Calculated properties

PBE0-D3(BJ) gives gaseous Pt(PF3)2 a q_IAO of the central Pt of -0.32 e and a Bader partial charge on the Pt centre of -0.29 e.